Task: estimate the r2SCAN+U result for Rb2Ni(H2P2O7)2·2H2O [P-1, No. 2].
Answer: C24 2.4 GPa, C25 4.0 GPa, C26 -4.2 GPa, C34 4.1 GPa, C35 5.2 GPa and C36 2.0 GPa

Q: What does DFT-r2SCAN give for MgTi2MnRh2Al2 [P-4m2, No. 115]?
A: The C11 is 261 GPa, the C12 is 45.1 GPa, the C13 is 120 GPa, the C33 is 190 GPa, the C44 is 105 GPa and the C66 is 27.1 GPa.

Q: What does DFT-r2SCAN give for intermetallic Ca2MgAl [Fm-3m, No. 225]?
A: The C11 is 46.7 GPa, the C12 is 27.4 GPa and the C44 is 41.0 GPa.

Task: estimate the DFT-r2SCAN result for intermetallic BaSrGa3 [Cmcm, No. 63].
Answer: C44 15.4 GPa, C55 24.2 GPa and C66 20.3 GPa